Calculated properties

When the reaction AsH3 → AsH2* + H* on clean p(2×2)-reconstructed Ge(100) surface with asymmetric dimers (1.28 nm² surface unit cell) is calculated with r2SCAN+rVV10, the As–Ge bond length of the newly formed bond in the product is 2.45 Å and the H–Ge bond length of the newly formed bond in the product is 1.54 Å.